DFT results

polar orthorhombic (Pca21) Hf0.5Zr0.5O2 with Al on 6.25% of the cation sites and compensating vacancies on 1.56% of the O sites, clamped to the polar phase's (001) plane at +1% biaxial strain, in its own lowest orientation, one quasi-random Hf15Zr15Al2O63 cell / r2SCAN+rVV10 / effective number of nearest neighbors of O 3.2 / mean bond length of oxygen atoms 2.115 Å
orthorhombic antipolar Hf0.25Zr0.75O2 (space group No. 61, Pbca) containing scandium on 12.5% of its cation sites and charge-balancing oxygen vacancies on 3.12% of its O sites, stress-free, one quasi-random Zr21Hf7Sc4O62 cell / r2SCAN+rVV10 / effective number of nearest neighbors of O 3.4 / mean bond length of oxygen atoms 2.137 Å
P42/nmc-phase Hf0.5Zr0.5O2 whose cation sites are 12.5% Pr and whose O sites are 3.12% vacant, the vacancies compensating the dopant, stress-free, one quasi-random Hf14Zr14Pr4O62 cell / r2SCAN+rVV10 (remark: the tetragonal cell is distorted, and is tetragonal only on average) / effective number of nearest neighbors of O 3.4 / mean bond length of oxygen atoms 2.169 Å